Relaxed structures from a DFT study of Si on Ga's site near the interface of amorphous SiO2 on amorphous InGaZnO4

They can include metastable forms and reference structures, such as a clean host or a free molecule. Learned potentials proposed many of the starting structures, and made any amorphous part.

A periodic cell (Ga19In20O150Si36Zn20, charge +1), relaxed in r2SCAN:
245
Lattice="11 0 0 0 11 0 0 0 26.3236" pbc="T T T"
O 7.5 9.863 0.059
Si 9.164 9.889 0.146
O 6.714 1.841 0.432
O 4.621 3.677 0.544
O 9.62 0.327 0.611
Zn 0.393 5.462 0.566
O 1.483 7.299 0.581
Ga 6.288 0.104 0.732
Zn 8.867 2.027 0.669
O 2.158 2.585 0.699
In 5.315 5.732 0.82
O 9.495 5.933 0.908
O 2.499 10.528 1.016
O 9.641 8.746 1.226
O 6.495 7.458 1.27
Ga 0.293 8.174 1.781
Zn 3.017 3.993 2.029
O 8.963 3.205 2.201
O 1.014 4.615 2.229
In 8.39 6.999 2.248
In 1.974 1.304 2.303
O 3.662 8.395 2.314
Si 2.728 9.669 2.493
O 6.107 10.653 2.488
Zn 5.647 8.709 2.612
O 4.389 5.368 2.658
O 1.179 9.38 2.835
Ga 10.623 3.508 2.886
O 0.178 1.748 3.088
O 10.611 7.078 3.133
O 5.952 2.728 3.193
O 3.313 10.94 3.304
Zn 7.822 2.401 3.514
O 3.068 2.66 3.505
Ga 5.673 4.472 3.745
O 7.243 5.549 3.739
Zn 3.771 7.011 3.79
O 8.125 8.481 3.751
In 5.026 1.024 4.019
Zn 7.475 10.257 4.035
Zn 0.755 5.761 4.123
O 8.561 0.813 4.369
O 5.34 7.95 4.377
O 10.424 4.329 4.569
In 10.67 0.706 4.836
O 2.491 6.107 4.819
In 9.98 8.178 4.819
Zn 6.931 7.333 5.201
Ga 2.667 2.323 5.301
O 6.056 10.722 5.272
O 1.669 0.838 5.443
O 4.903 4.661 5.419
In 8.502 4.841 5.423
O 7.307 3.144 5.555
O 2.843 9.018 5.588
O 10.685 9.836 5.697
O 4.378 1.919 5.884
O 8.697 6.856 5.87
O 0.294 6.978 6.042
Zn 4.852 9.2 5.959
O 1.966 3.702 6.343
Ga 3.286 5.086 6.27
O 10.094 1.932 6.419
Ga 1.994 7.652 6.436
In 7.99 1.31 6.49
Zn 10.988 3.648 6.567
Ga 5.687 3.531 6.742
O 6.282 7.944 7.049
In 2.085 10.497 7.044
O 9.524 4.772 7.336
O 3.098 6.491 7.386
O 8.296 10.471 7.361
Ga 10.104 6.62 7.501
O 6.192 1.843 7.649
O 6.693 4.919 7.638
Zn 10.167 9.795 7.627
O 4.295 10.153 7.633
Ga 4.57 0.96 7.695
O 4.099 3.967 7.882
Ga 7.581 8.885 7.94
O 2.8 1.321 8.091
O 1.573 8.662 8.093
O 9.291 8.124 8.232
O 0.426 0.018 8.378
Ga 2.465 3.078 8.419
Zn 5.753 6.627 8.441
Zn 10.4 1.626 8.463
O 8.53 2.232 8.545
O 0.599 3.271 8.731
Ga 8.002 4.051 8.66
O 0.444 6.143 8.755
In 2.325 7.03 9.35
Ga 6.82 1.519 9.503
O 4.384 7.67 9.508
O 6.912 9.203 9.628
O 5.051 0.765 9.721
Ga 10.816 4.694 9.678
In 4.795 9.649 9.771
Zn 4.864 4.156 9.85
O 8.983 4.967 9.946
Zn 0.993 9.733 9.922
O 6.647 3.359 9.955
O 3.157 3.074 10.214
O 6.308 6.159 10.427
O 3.507 5.594 10.553
O 2.867 10.174 10.74
O 10.348 10.446 10.766
O 7.691 0.759 10.935
In 3.163 1.178 10.987
O 1.401 8.062 11.043
In 8.419 9.698 10.968
Ga 7.954 5.905 11.235
O 0.571 5.022 11.327
Ga 4.783 6.776 11.321
O 9.802 2.603 11.408
Zn 2.397 4.309 11.515
O 8.984 7.369 11.66
Ga 10.602 0.973 11.808
In 7.776 2.728 11.869
O 1.296 1.683 11.957
O 4.781 8.552 12.03
In 0.162 6.966 12.325
O 5.726 2.56 12.363
Zn 10.63 3.891 12.632
O 7.609 4.717 12.602
In 2.702 8.989 12.707
O 7.596 9.51 12.868
O 3.613 1.154 13.059
O 4.564 5.767 13.069
O 9.927 0.099 13.352
O 2.453 4.21 13.447
O 2.191 6.916 13.372
Si 5.117 1.579 13.542
Ga 5.759 9.237 13.533
O 10.247 5.561 13.634
Zn 8.529 7.926 13.575
O 5.934 0.174 13.654
Zn 7.911 0.251 13.735
O 10.43 8.448 13.671
O 1.377 10.24 13.728
In 5.941 4.269 13.901
Si 3.109 5.668 13.887
In 1.915 2.066 14.002
O 8.226 2.144 14.012
Si 10.843 9.95 14.111
O 10.864 2.721 14.151
O 6.618 7.775 14.389
O 4.063 9.251 14.49
O 5.087 2.575 14.789
Si 9.47 2.598 14.981
Si 9.756 5.507 15.174
O 8.644 6.701 15.388
O 9.085 4.081 15.52
O 6.356 5.326 15.548
O 3.409 5.665 15.479
Si 6.986 6.766 15.617
O 10.362 10.097 15.669
O 2.07 2.044 15.988
O 0.024 5.731 16.133
Si 4.03 9.717 16.061
O 9.703 1.601 16.227
O 5.363 10.612 16.254
O 7.885 10.796 16.438
O 2.718 10.542 16.49
Si 9.489 0.051 16.635
Si 3.571 5.131 17.007
O 6.632 7.441 17.04
Si 2.445 1.019 17.144
O 4.381 3.759 17.076
O 4.192 8.48 17.075
Si 6.496 0.202 17.217
O 6.302 1.8 17.375
O 2.07 4.953 17.62
Si 0.56 5.532 17.63
Si 4.951 2.531 17.927
Si 5.231 7.523 17.857
O 3.776 1.422 17.999
O 4.424 6.135 17.959
O 1.256 0.938 18.245
O 9.905 10.779 18.163
O 0.566 7.019 18.283
O 10.557 4.575 18.489
O 6.444 10.541 18.698
Si 10.893 0.714 19.053
O 10.046 2.079 19.293
O 5.693 8.091 19.314
O 5.353 3.065 19.417
O 2.6 8.168 19.599
Si 10.295 3.597 19.749
Si 1.178 7.396 19.712
Si 5.866 9.614 19.878
O 3.073 3.882 20.415
O 4.362 9.994 20.379
O 0.216 0.014 20.471
O 1.432 6.028 20.525
O 0.171 8.366 20.529
O 0.591 3.547 20.696
Si 4.659 3.796 20.657
O 9.07 4.129 20.71
O 5.145 5.334 20.849
Si 3.326 8.863 20.877
Si 1.767 4.554 21.055
O 6.784 9.762 21.199
Si 0.582 9.714 21.343
O 2.161 9.609 21.725
O 4.033 7.676 21.754
O 4.931 2.977 22.03
Si 4.968 6.394 22.05
Si 8.786 3.91 22.283
O 6.479 6.863 22.36
O 7.503 2.98 22.524
O 1.902 4.704 22.656
O 10.791 9.771 22.739
Si 6.729 10.295 22.742
O 6.052 0.766 22.852
O 8.886 7.952 22.913
Si 6.075 2.363 22.981
O 10.102 3.315 23.008
O 8.505 5.327 23.127
Si 7.795 6.822 23.244
O 8.287 10.508 23.186
O 4.338 5.584 23.344
Si 9.42 9.399 23.46
O 5.998 9.248 23.71
Si 2.88 5.063 23.864
O 5.76 2.799 24.519
Si 10.536 3.305 24.567
O 2.263 6.331 24.699
O 0.735 2.252 24.811
O 2.939 3.692 24.756
O 7.451 6.862 24.848
O 9.717 9.332 25.05
O 10.887 4.807 25.128
O 2.96 0.897 25.157
O 2.692 9.073 25.227
Si 2.241 2.37 25.413
O 9.14 3.027 25.377
In 8.667 5.165 25.544
In 6.102 8.412 25.551
Si 2.668 7.507 25.735
Si 3.259 10.468 25.872
Si 5.939 3.138 26.086
O 4.26 7.204 26.069
O 4.854 10.274 26.175
O 6.85 4.5 26.3

A periodic cell (Ga19In20O150Si36Zn20, charge +1), relaxed in r2SCAN:
245
Lattice="11 0 0 0 11 0 0 0 26.3236" pbc="T T T"
O 6.854 4.533 0.017
O 7.519 9.909 0.131
Si 9.194 10.012 0.127
O 6.697 1.866 0.43
O 9.638 0.46 0.541
O 4.617 3.712 0.539
Zn 8.834 2.124 0.635
Zn 0.386 5.642 0.621
O 1.486 7.452 0.573
O 2.179 2.5 0.714
Ga 6.24 0.136 0.754
O 2.179 10.508 0.811
In 5.324 5.764 0.863
O 9.46 6.031 0.899
O 9.796 8.94 1.235
O 6.415 7.568 1.331
Ga 0.539 8.507 1.814
Zn 3.035 3.832 1.979
In 8.467 7.342 2.034
In 2.005 0.983 2.213
O 9.048 3.222 2.204
O 1.06 4.637 2.204
O 6.069 10.644 2.513
Zn 5.331 8.78 2.606
O 4.419 5.285 2.687
O 3.341 8.321 2.743
Ga 10.732 3.456 2.862
O 10.837 7.24 3.046
O 0.345 1.745 3.142
O 1.091 9.708 3.128
O 6.019 2.682 3.177
O 3.121 2.475 3.44
Zn 7.894 2.395 3.481
O 3.407 10.832 3.48
O 8.18 8.485 3.727
Si 2.62 9.43 3.701
Ga 5.702 4.391 3.772
O 7.171 5.537 3.857
Zn 3.928 6.801 3.876
Zn 7.525 10.264 3.899
In 5.055 1.033 4.039
Zn 0.815 5.768 3.981
O 8.631 0.792 4.276
O 10.485 4.317 4.537
O 5.348 8.036 4.46
In 10.702 0.639 4.787
In 10.036 8.141 4.768
O 2.5 6.065 4.883
Zn 6.981 7.259 5.093
Ga 2.648 2.24 5.224
O 2.604 8.982 5.274
O 6.271 10.829 5.309
O 4.863 4.554 5.418
In 8.546 4.803 5.356
O 1.675 0.743 5.514
O 7.335 3.101 5.561
O 10.566 9.817 5.738
O 8.736 6.831 5.836
O 4.336 1.849 5.902
O 0.295 6.915 5.986
Zn 5.22 9.27 6.043
O 1.961 3.599 6.326
Ga 3.278 4.99 6.317
Ga 2.006 7.532 6.332
In 7.961 1.199 6.415
O 10.095 1.84 6.407
Zn 10.973 3.579 6.5
Ga 5.716 3.5 6.744
O 6.367 7.924 7.06
In 2.048 10.511 7.15
O 9.523 4.724 7.303
O 3.203 6.498 7.338
Ga 10.101 6.577 7.433
O 4.232 10.125 7.476
O 6.181 1.815 7.622
O 6.661 4.904 7.646
Zn 10.151 9.763 7.647
O 8.269 10.495 7.566
Ga 4.553 0.935 7.68
O 4.071 3.926 7.889
O 1.63 8.606 7.889
Ga 7.638 8.826 8.025
O 2.8 1.269 8.217
O 9.335 8.065 8.25
Zn 10.372 1.591 8.447
Ga 2.443 3.044 8.433
Zn 5.704 6.608 8.402
O 8.522 2.22 8.522
O 0.404 10.953 8.483
Ga 8.005 4.036 8.629
O 0.583 3.232 8.739
O 0.482 6.104 8.674
In 2.318 7.056 9.284
Ga 6.86 1.49 9.439
O 4.37 7.692 9.485
Ga 10.809 4.697 9.634
O 5.071 0.697 9.665
O 6.915 9.092 9.704
In 4.825 9.629 9.848
O 6.644 3.325 9.934
Zn 4.871 4.152 9.851
O 8.973 4.986 9.906
Zn 0.939 9.786 10.058
O 3.158 3.088 10.233
O 6.256 6.11 10.412
O 3.463 5.622 10.524
O 2.857 10.172 10.764
O 7.647 0.74 10.922
O 10.302 10.464 10.862
In 3.131 1.185 10.968
O 1.361 8.07 10.981
In 8.383 9.712 11.029
Ga 7.923 5.894 11.204
O 0.527 5.041 11.301
Ga 4.752 6.768 11.31
O 9.749 2.611 11.417
Zn 2.36 4.341 11.494
O 8.938 7.364 11.663
Ga 10.559 1.007 11.87
O 1.267 1.69 11.95
In 7.72 2.703 11.852
O 4.774 8.56 12.021
O 5.675 2.571 12.345
In 0.128 6.987 12.293
Zn 10.555 3.932 12.607
O 7.592 4.707 12.58
In 2.691 9.005 12.727
O 7.59 9.526 12.941
O 3.575 1.158 13.047
O 4.542 5.776 13.052
O 2.174 6.941 13.336
O 9.898 0.131 13.42
O 2.422 4.24 13.43
Si 5.077 1.589 13.528
Ga 5.745 9.243 13.545
O 5.901 0.188 13.639
O 10.232 5.591 13.632
Zn 8.504 7.905 13.584
O 10.403 8.461 13.656
O 1.348 10.237 13.731
Zn 7.875 0.26 13.849
In 5.927 4.274 13.889
Si 3.087 5.691 13.871
In 1.891 2.113 13.986
O 8.187 2.167 14.024
O 10.833 2.749 14.116
Si 10.816 9.954 14.131
O 6.565 7.75 14.376
O 4.046 9.268 14.494
O 5.053 2.586 14.774
Si 9.452 2.619 14.968
Si 9.741 5.529 15.174
O 8.613 6.713 15.378
O 9.08 4.1 15.52
O 6.34 5.313 15.548
O 3.382 5.702 15.462
Si 6.952 6.762 15.612
O 10.343 10.081 15.696
O 2.04 2.075 15.972
O 0 5.772 16.136
Si 4.012 9.749 16.064
O 9.711 1.614 16.204
O 5.348 10.643 16.247
O 7.865 10.845 16.409
O 2.7 10.578 16.483
Si 9.478 0.073 16.634
Si 3.546 5.164 16.994
O 6.606 7.45 17.029
Si 2.415 1.056 17.135
O 4.355 3.79 17.052
O 4.177 8.517 17.081
Si 6.477 0.237 17.214
O 6.271 1.833 17.379
O 2.048 4.983 17.608
Si 0.542 5.57 17.633
Si 4.919 2.573 17.924
O 4.399 6.165 17.948
Si 5.212 7.55 17.858
O 3.742 1.465 17.994
O 1.218 0.971 18.227
O 9.861 10.829 18.173
O 0.559 7.056 18.283
O 10.541 4.618 18.495
O 6.444 10.564 18.688
Si 10.861 0.763 19.054
O 10.024 2.133 19.298
O 5.687 8.12 19.309
O 5.319 3.128 19.404
O 2.589 8.191 19.602
Si 1.16 7.433 19.718
Si 10.286 3.648 19.764
Si 5.854 9.645 19.874
O 3.064 3.952 20.449
O 4.345 10.029 20.352
O 0.19 0.065 20.47
O 1.393 6.071 20.545
O 0.154 8.419 20.514
O 0.59 3.582 20.698
Si 4.653 3.862 20.661
O 9.074 4.201 20.73
O 5.143 5.4 20.851
Si 3.31 8.906 20.872
Si 1.748 4.603 21.087
O 6.753 9.798 21.205
Si 0.565 9.763 21.335
O 2.146 9.666 21.704
O 4.015 7.73 21.763
O 4.954 3.043 22.025
Si 4.944 6.443 22.066
Si 8.793 3.982 22.306
O 6.444 6.926 22.397
O 7.529 3.022 22.529
O 1.873 4.758 22.687
O 10.781 9.804 22.733
Si 6.721 10.356 22.743
O 6.049 0.827 22.839
O 8.853 8.004 22.929
Si 6.09 2.423 22.979
O 10.13 3.429 23.023
O 8.469 5.389 23.158
O 8.287 10.575 23.153
O 4.311 5.623 23.348
Si 7.759 6.887 23.283
Si 9.402 9.454 23.449
O 6.012 9.328 23.746
Si 2.865 5.09 23.898
O 5.784 2.867 24.515
Si 10.55 3.382 24.59
O 0.727 2.309 24.828
O 2.933 3.718 24.776
O 2.276 6.351 24.76
O 7.416 6.93 24.889
O 9.688 9.397 25.039
O 3.008 0.941 25.07
O 2.772 9.088 25.104
O 10.879 4.871 25.196
O 9.115 3.099 25.34
Si 2.249 2.369 25.418
In 8.657 5.214 25.546
In 6.042 8.492 25.587
Si 2.678 7.582 25.732
Si 3.158 10.505 25.865
Si 5.937 3.176 26.088
O 4.248 7.264 26.163
O 4.775 10.307 26.271

A periodic cell (Ga19In20O150Si36Zn20, charge +1), relaxed in r2SCAN:
245
Lattice="11 0 0 0 11 0 0 0 26.3236" pbc="T T T"
O 6.904 4.522 0.01
O 4.796 10.277 0.011
O 7.583 9.901 0.148
Si 9.276 10.015 0.098
O 6.784 1.87 0.429
O 9.71 0.48 0.46
O 4.676 3.667 0.506
Zn 0.499 5.745 0.54
O 1.565 7.464 0.617
Ga 6.295 0.148 0.718
Zn 8.974 2.15 0.655
O 2.131 2.339 0.788
In 5.409 5.74 0.869
O 9.582 5.994 0.94
O 2.168 10.318 0.906
O 9.947 8.979 1.181
O 6.595 7.508 1.308
Zn 3.186 3.592 1.881
In 8.748 7.453 2.017
Ga 0.838 8.832 1.991
O 9.262 3.331 2.142
O 1.297 4.854 2.187
In 1.936 0.796 2.39
O 6.197 10.758 2.501
O 4.315 5.292 2.597
Zn 5.976 8.76 2.674
Ga 10.9 3.713 2.882
O 2.551 8.232 2.906
Zn 2.685 6.286 2.989
O 0.567 10.296 3.141
O 6.056 2.887 3.166
O 10.749 7.487 3.164
O 0.677 2.165 3.438
O 3.312 2.314 3.409
Zn 7.941 2.679 3.372
O 3.532 10.67 3.512
O 7.908 8.575 3.653
Ga 5.582 4.549 3.81
Zn 7.727 10.518 3.815
In 5.107 1.129 3.983
O 6.994 5.742 4.013
Si 3.33 9.145 4.012
O 8.706 1.082 4.118
O 4.872 8.535 4.26
Zn 0.478 6.093 4.418
O 10.364 4.534 4.527
In 10.754 0.703 4.659
In 9.916 8.45 4.806
O 2.354 6.128 4.9
Zn 6.92 7.364 5.137
Ga 2.634 2.215 5.176
O 6.446 10.991 5.265
O 4.787 4.585 5.45
In 8.433 4.941 5.482
O 2.613 9.078 5.474
O 1.664 0.739 5.577
O 7.322 3.208 5.558
O 8.756 6.982 5.822
O 9.83 10.165 5.804
O 4.326 1.843 5.912
Zn 5.362 9.559 6.049
O 0.258 7.301 6.075
Ga 3.189 5.045 6.238
In 8.04 1.298 6.326
O 10.139 1.945 6.32
O 1.967 3.605 6.26
Zn 10.981 3.682 6.388
Ga 2.034 7.647 6.473
Ga 5.688 3.539 6.747
O 6.348 8.042 6.915
In 2.135 10.601 7.222
O 9.604 4.87 7.289
O 3.093 6.456 7.385
Ga 10.062 6.751 7.462
O 4.3 10.204 7.494
O 6.238 1.902 7.579
O 6.709 4.979 7.621
Ga 4.627 1.013 7.747
Zn 9.977 10.05 7.76
O 4.122 3.978 7.934
O 7.959 10.761 7.905
Ga 7.545 8.931 8.04
O 1.718 8.723 8.08
O 9.272 8.27 8.22
O 2.868 1.327 8.336
Zn 10.509 1.772 8.343
O 0.411 0.071 8.434
O 8.638 2.288 8.448
Zn 5.688 6.562 8.403
Ga 2.528 3.124 8.482
O 0.68 3.373 8.727
Ga 7.979 4.022 8.665
O 0.406 6.296 8.733
Ga 7.102 1.265 9.276
In 2.335 7.056 9.365
O 4.427 7.646 9.433
O 5.218 0.645 9.63
Ga 10.8 4.797 9.588
O 6.893 8.901 9.75
O 6.734 3.189 9.892
Zn 4.988 4.047 9.948
O 8.961 5.016 9.883
In 4.847 9.597 9.86
Zn 0.991 9.717 9.966
O 3.245 3.111 10.295
O 6.193 5.925 10.458
O 3.374 5.668 10.595
O 2.902 10.145 10.719
O 10.337 10.338 10.775
O 7.765 0.615 10.884
In 3.139 1.163 10.916
In 8.431 9.547 11.028
O 1.395 8.066 11.063
Ga 7.903 5.827 11.232
O 0.5 5.019 11.287
O 9.743 2.549 11.36
Ga 4.738 6.698 11.353
Zn 2.332 4.317 11.517
Ga 10.544 0.923 11.747
O 8.911 7.309 11.673
In 7.706 2.591 11.784
O 1.255 1.618 11.872
O 4.768 8.49 12.02
O 5.67 2.514 12.306
In 0.172 6.928 12.335
Zn 10.503 3.875 12.562
O 7.631 4.601 12.575
In 2.689 8.966 12.728
O 7.593 9.447 12.938
O 3.564 1.113 13.007
O 4.556 5.687 13.072
O 9.903 0.07 13.326
O 2.407 4.179 13.444
O 2.193 6.881 13.37
Si 5.07 1.526 13.49
Ga 5.747 9.177 13.544
O 5.891 0.12 13.577
O 10.235 5.533 13.63
Zn 8.518 7.847 13.614
O 10.415 8.419 13.639
O 1.354 10.22 13.726
Zn 7.876 0.205 13.756
In 1.853 2.02 13.932
In 5.969 4.187 13.891
Si 3.095 5.616 13.888
O 8.176 2.096 13.992
O 10.816 2.694 14.076
Si 10.815 9.925 14.089
O 6.562 7.685 14.385
O 4.049 9.21 14.492
O 5.084 2.503 14.75
Si 9.439 2.555 14.934
Si 9.744 5.46 15.171
O 8.621 6.652 15.378
O 9.065 4.035 15.492
O 6.356 5.243 15.547
O 3.396 5.643 15.475
Si 6.956 6.694 15.617
O 10.32 10.052 15.644
O 2.07 2 15.915
O 0.001 5.689 16.141
Si 4.019 9.687 16.065
O 9.7 1.564 16.18
O 5.351 10.59 16.234
O 7.862 10.779 16.43
O 2.704 10.506 16.489
Si 9.471 0.024 16.616
O 4.38 3.727 17.038
Si 3.56 5.095 16.998
O 6.615 7.374 17.038
Si 2.424 1.003 17.102
O 4.196 8.455 17.083
Si 6.474 0.174 17.219
O 6.278 1.77 17.393
O 2.063 4.896 17.608
Si 0.558 5.483 17.633
Si 4.924 2.513 17.924
Si 5.22 7.48 17.865
O 3.742 1.411 17.976
O 4.403 6.098 17.959
O 9.887 10.771 18.146
O 1.217 0.956 18.182
O 0.579 6.963 18.294
O 10.565 4.529 18.496
O 6.418 10.497 18.691
Si 10.881 0.709 19.028
O 10.028 2.062 19.308
O 5.695 8.045 19.317
O 5.304 3.076 19.406
O 2.603 8.071 19.63
Si 1.156 7.347 19.736
Si 10.309 3.573 19.773
Si 5.846 9.572 19.88
O 0.247 0.006 20.429
O 4.336 9.936 20.366
O 3.074 3.943 20.476
O 0.152 8.367 20.489
O 1.337 6.005 20.611
O 0.613 3.497 20.712
Si 4.661 3.815 20.671
O 9.102 4.151 20.725
O 5.186 5.339 20.883
Si 3.315 8.805 20.895
Si 1.742 4.541 21.132
O 6.745 9.733 21.211
Si 0.581 9.704 21.31
O 2.149 9.573 21.712
O 4.015 7.64 21.805
O 4.958 2.982 22.027
Si 4.954 6.361 22.11
Si 8.815 3.941 22.302
O 7.546 2.981 22.506
O 6.438 6.873 22.464
O 1.882 4.674 22.738
O 10.784 9.777 22.695
Si 6.731 10.314 22.739
O 6.058 0.784 22.831
O 8.859 7.974 22.896
Si 6.114 2.379 22.965
O 10.151 3.382 23.016
O 8.501 5.352 23.143
O 8.299 10.549 23.118
Si 7.793 6.841 23.286
O 4.323 5.515 23.381
Si 9.41 9.425 23.414
O 6.038 9.305 23.774
Si 2.882 4.981 23.953
O 5.829 2.83 24.504
Si 10.563 3.36 24.584
O 2.915 3.607 24.84
O 2.345 6.25 24.845
O 0.7 2.252 24.864
O 7.497 6.904 24.903
O 9.699 9.375 24.998
O 2.834 9.018 25.118
O 2.952 0.827 25.158
O 10.921 4.848 25.179
O 9.119 3.11 25.328
Si 2.206 2.263 25.484
In 8.728 5.218 25.591
In 6.121 8.47 25.607
Si 2.737 7.524 25.773
Si 3.164 10.403 25.946
Si 6.009 3.152 26.068
O 4.321 7.246 26.217

A periodic cell (Ga19In20O150Si36Zn20, charge +1), relaxed in r2SCAN:
245
Lattice="11 0 0 0 11 0 0 0 26.3236" pbc="T T T"
Si 9.309 10.054 0.123
O 7.621 9.91 0.183
O 6.737 1.867 0.429
O 9.726 0.52 0.502
Zn 0.475 5.675 0.547
O 1.534 7.43 0.52
Zn 8.864 2.15 0.643
O 4.658 3.711 0.556
O 2.184 2.472 0.725
Ga 6.3 0.133 0.752
In 5.4 5.75 0.889
O 9.554 6.01 0.869
O 2.186 10.412 0.858
O 10.007 9.02 1.209
O 6.573 7.529 1.29
In 8.72 7.461 1.942
Ga 0.824 8.588 1.896
Zn 3.027 3.816 1.972
In 1.965 0.957 2.225
O 9.041 3.283 2.188
O 1.084 4.699 2.197
O 6.16 10.691 2.522
O 4.359 5.333 2.668
Zn 5.917 8.732 2.716
Ga 10.722 3.551 2.85
O 2.57 8.246 2.89
O 10.805 7.372 3.063
O 0.386 1.881 3.177
O 5.977 2.718 3.189
O 0.926 10.056 3.271
O 3.15 2.418 3.425
Zn 7.857 2.5 3.463
O 3.447 10.728 3.485
O 8.041 8.522 3.617
Zn 3.735 6.897 3.717
Ga 5.606 4.415 3.789
O 7.06 5.554 3.916
Zn 0.793 5.869 3.946
Si 2.409 9.551 3.864
Zn 7.636 10.375 3.939
In 5.044 1.021 4.019
O 8.644 0.928 4.267
O 5.188 8.067 4.359
O 10.445 4.435 4.513
In 10.722 0.665 4.735
In 9.92 8.183 4.787
O 2.445 6.126 4.914
Zn 6.827 7.216 5.098
Ga 2.643 2.235 5.217
O 6.284 10.828 5.292
O 4.8 4.559 5.438
In 8.503 4.854 5.359
O 2.478 9.076 5.422
O 1.681 0.727 5.52
O 7.313 3.143 5.575
O 10.272 9.91 5.732
O 8.635 6.888 5.818
O 4.327 1.836 5.899
O 0.216 7.019 6.026
Zn 5.178 9.322 5.997
O 1.943 3.606 6.287
Ga 3.22 5.021 6.305
In 7.994 1.266 6.416
O 10.127 1.89 6.376
Zn 10.96 3.647 6.437
Ga 1.933 7.56 6.411
Ga 5.686 3.521 6.751
O 6.295 7.945 7.005
In 2.046 10.541 7.209
O 9.508 4.778 7.288
O 3.116 6.495 7.373
Ga 10.055 6.626 7.467
O 4.229 10.137 7.477
O 6.176 1.847 7.613
Ga 4.562 0.945 7.685
O 6.639 4.933 7.654
Zn 10.049 9.867 7.669
O 8.143 10.586 7.666
O 4.053 3.952 7.902
O 1.609 8.645 8.007
Ga 7.561 8.861 7.987
O 2.809 1.288 8.242
O 9.268 8.13 8.226
Zn 10.404 1.67 8.412
Zn 5.694 6.607 8.413
O 8.539 2.253 8.488
Ga 2.456 3.066 8.458
O 0.367 10.998 8.466
Ga 7.984 4.05 8.63
O 0.605 3.283 8.735
O 0.429 6.165 8.712
In 2.311 7.037 9.334
Ga 6.896 1.453 9.4
O 4.372 7.665 9.482
O 5.095 0.678 9.648
Ga 10.8 4.72 9.639
O 6.883 9.021 9.697
In 4.813 9.611 9.836
O 6.658 3.295 9.924
Zn 4.889 4.135 9.877
O 8.964 4.983 9.905
Zn 0.939 9.727 10.004
O 3.178 3.078 10.255
O 6.244 6.064 10.433
O 3.449 5.612 10.549
O 2.856 10.15 10.733
O 10.311 10.392 10.843
O 7.677 0.701 10.886
In 3.132 1.16 10.952
O 1.374 8.05 11.027
In 8.382 9.653 10.994
Ga 7.917 5.869 11.221
O 0.527 5.019 11.307
Ga 4.75 6.743 11.328
O 9.754 2.571 11.399
Zn 2.358 4.315 11.512
O 8.939 7.338 11.666
Ga 10.559 0.955 11.83
In 7.725 2.664 11.833
O 1.264 1.65 11.93
O 4.766 8.534 12.023
O 5.685 2.537 12.335
In 0.139 6.954 12.321
Zn 10.551 3.89 12.599
O 7.606 4.665 12.582
In 2.689 8.977 12.726
O 7.587 9.498 12.912
O 3.58 1.127 13.031
O 4.551 5.741 13.061
O 9.905 0.099 13.397
O 2.427 4.206 13.443
O 2.183 6.907 13.357
Si 5.082 1.557 13.518
Ga 5.748 9.215 13.541
O 5.906 0.157 13.633
O 10.237 5.552 13.634
Zn 8.511 7.892 13.584
O 10.41 8.435 13.665
O 1.356 10.219 13.729
Zn 7.884 0.229 13.812
In 5.943 4.237 13.891
Si 3.096 5.655 13.882
In 1.887 2.065 13.971
O 8.193 2.134 14.014
O 10.837 2.717 14.113
Si 10.823 9.933 14.123
O 6.583 7.729 14.376
O 4.054 9.233 14.496
O 5.062 2.553 14.765
Si 9.454 2.586 14.963
Si 9.749 5.494 15.177
O 8.627 6.683 15.381
O 9.081 4.067 15.517
O 6.352 5.289 15.543
O 3.402 5.67 15.471
Si 6.966 6.735 15.611
O 10.358 10.065 15.688
O 2.071 2.041 15.953
O 0.012 5.732 16.137
Si 4.026 9.711 16.067
O 9.713 1.587 16.203
O 5.365 10.601 16.247
O 7.881 10.802 16.416
O 2.716 10.543 16.485
Si 9.49 0.045 16.634
Si 3.569 5.129 16.999
O 6.62 7.421 17.028
Si 2.437 1.028 17.123
O 4.381 3.757 17.052
O 4.19 8.48 17.087
Si 6.494 0.198 17.213
O 6.291 1.795 17.369
O 2.069 4.944 17.608
Si 0.563 5.531 17.63
Si 4.943 2.537 17.919
Si 5.229 7.516 17.861
O 3.762 1.433 17.987
O 4.42 6.129 17.956
O 1.235 0.959 18.207
O 9.886 10.799 18.171
O 0.583 7.015 18.285
O 10.568 4.577 18.494
O 6.458 10.534 18.692
Si 10.89 0.735 19.046
O 10.046 2.097 19.305
O 5.712 8.085 19.311
O 5.348 3.086 19.4
O 2.618 8.133 19.609
Si 1.179 7.394 19.722
Si 10.319 3.611 19.766
Si 5.875 9.611 19.878
O 3.104 3.958 20.425
O 4.364 9.984 20.355
O 0.245 0.038 20.454
O 0.178 8.396 20.503
O 1.387 6.038 20.568
O 0.631 3.54 20.693
Si 4.689 3.834 20.651
O 9.108 4.172 20.725
O 5.213 5.361 20.848
Si 3.341 8.851 20.876
Si 1.78 4.571 21.085
O 6.77 9.768 21.211
Si 0.604 9.735 21.324
O 2.179 9.613 21.708
O 4.052 7.677 21.767
O 4.967 3.009 22.018
Si 4.999 6.401 22.063
Si 8.823 3.963 22.301
O 6.489 6.912 22.4
O 7.542 3.025 22.532
O 1.933 4.703 22.686
O 10.821 9.799 22.72
Si 6.76 10.343 22.742
O 6.081 0.811 22.837
O 8.896 8.003 22.919
Si 6.11 2.407 22.977
O 10.156 3.39 23.009
O 8.524 5.38 23.144
O 8.329 10.577 23.124
O 4.38 5.56 23.34
Si 7.812 6.876 23.273
Si 9.441 9.457 23.434
O 6.075 9.324 23.772
Si 2.933 5.03 23.892
O 5.796 2.843 24.515
Si 10.591 3.361 24.572
O 2.371 6.303 24.75
O 0.76 2.278 24.814
O 2.98 3.662 24.78
O 7.483 6.92 24.882
O 9.728 9.419 25.021
O 3.02 0.887 25.131
O 2.845 9.054 25.109
O 10.94 4.851 25.156
O 9.156 3.099 25.331
Si 2.27 2.33 25.428
In 8.707 5.203 25.537
In 6.123 8.482 25.606
Si 2.75 7.541 25.722
Si 3.195 10.45 25.911
Si 5.965 3.17 26.084
O 4.316 7.254 26.201
O 6.892 4.523 26.316
O 4.82 10.287 26.309
